First-principles data

Compound, Space group, Theory, Remark, Energy of mixing from CdS and CdSe in the F-43m structure [meV/atom]
ordered CdSe₀.₅S₀.₅, P4̄m2, HSE, doubtful: it includes the strain energy of another functional's geometry, 6.091